DFT results

## H-passivated diamond(110), neutral As atom on C's site, 1.07 nm² slab cell
r2SCAN+rVV10 results
remark: a carrier lies partly on the slab's underside
mean length of the As atom's bonds to the host (in the top atomic layer, without that site's H): 1.91 Å